{"formula": "Y3AlInN5", "sg": "Imm2", "xc": "LAK", "remark": "doubtful: it includes the strain energy of another functional's geometry", "energy of mixing ΔE_mix (reference states: Y₃In₂N₅ and Y₃Al₂N₅, both in space group Immm) [meV per atom]": 4.796}